Compound, Method, Remark, Thermodynamic energy threshold E_thr at 0 K [eV]
gas-phase dissociative electron attachment e⁻ + SiH3Et → SiH3 + C2H5⁻, PBE0-D3(BJ)//ωB97X-D3(BJ), not checked against measurements, 3.81
gas-phase dissociative ionization e⁻ + AlMe2(iBu) → AlMe(iBu) + CH3⁺ + 2 e⁻, ωB97M-V//ωB97X-D3(BJ), not checked against measurements, 13.38
dissociative attachment process e + TiCl(NH2)3 → Cl + Ti(NH2)3⁻ in the gas phase, r2SCAN-D4//ωB97X-D3(BJ), not checked against measurements; a ground state's spin is unsure, 4.87
dissociation of an isolated ScCl3(PH3) molecule into ScCl2(PH3) and Cl⁻ upon capture of a free electron, PBE0-D3(BJ)//ωB97X-D3(BJ), not checked against measurements, 1.65
"dissociative electron ionisation of an isolated VH molecule (products: V, H⁺, 2 e⁻)", ωB97M-V//ωB97X-D3(BJ), not checked against measurements; a ground state's spin is unsure, 15.94
the gas-phase dissociative electron attachment e⁻ + IrBr → Ir + Br⁻, CCSD(T)//ωB97X-D3(BJ), not checked against measurements, -0.27
gas-phase ion-pair formation e⁻ + WEtCl5 → WCl5⁻ + C2H5⁺ + e⁻, PBE0-D3(BJ)//ωB97X-D3(BJ), not checked against measurements, 5.77
dissociative attachment process e + TaO2H → O + Ta(O)H⁻ in the gas phase, PBE0-D3(BJ)//ωB97X-D3(BJ), not checked against measurements, 5.80